Computed values

- the aqueous conversion of [Sb(C2O4)(OH)2]⁻ (seesaw, singlet, ligand bound by 2 carboxyl O) to [Sb(C2O4)(OH)2(H2O)]⁻ (square pyramidal, singlet, ligand bound by 2 carboxyl O), balanced by liquid water; ligand, in any protonation state: oxalate: ωB97M-V/SMD//B3LYP-D4 with 12 explicit outer waters and a learned potential's vibrations (remark: not checked against measurements; unsure by about 10 kJ/mol) standard Gibbs free energy change at 25 °C 23.0 kJ/mol
- gas-phase dissociation Zn(MeCp)2 → Zn(MeCp) + MeCp: B2GP-PLYP-D3(BJ)//ωB97X-D3(BJ) (remark: not checked against measurements) bond dissociation energy (BDE) at 0 K 2.57 eV